amorphous SiO<sub>2</sub> terminated with free OH groups at 1.4 per nm², etch step (*O)3Si(OH) + HF(g) → (*O)3SiF + H2O(g) (HF replacing OH), initial coordination shell of the reacting Si: 4 O at 1.62, 1.64, 1.64 and 1.66 Å, scissile bond 1.62 Å, supercell area 1.45 nm²; transition-state theory on HSE06-D3(BJ)//r2SCAN+rVV10 with a ωB97M-V cluster correction (remark: r2SCAN+rVV10 missed its lab check on barriers; one patch of a glass that a learned potential made; one site of one small amorphous model; other bonds change too; the surface is metastable, as it has a lower form); log10 of the rate constant of crossing the barrier in s⁻¹ (from the adsorbed state, 25 °C) -8.5; log10 of the rate constant of crossing the barrier in s⁻¹ (from the adsorbed state, 250 °C) 0.3; log10 of the rate constant of crossing the barrier in s⁻¹ (from the adsorbed state, 600 °C) 4.9
β-Si<sub>3</sub>N<sub>4</sub> (0001) slab with 6.0 surface NH<sub>2</sub> and 6.0 surface NH per square nanometer, etch step (*N)2(*NH)Si(NH2) + HI(g) → (*N)2(*NH)SiI + NH3(g) (HI replacing NH2), simulation cell with a 1.50 nm² cross-section parallel to the surface; transition-state theory on r2SCAN+rVV10 (remark: this method missed its lab check on barriers; a higher saddle may lie on the way; the saddle covers only a later part of the step; the saddle may be that of another motion); log10 of the rate constant of crossing the barrier in s⁻¹ (from the adsorbed state, 25 °C) -19.0; log10 of the rate constant of crossing the barrier in s⁻¹ (from the adsorbed state, 250 °C) -4.9; log10 of the rate constant of crossing the barrier in s⁻¹ (from the adsorbed state, 600 °C) 2.7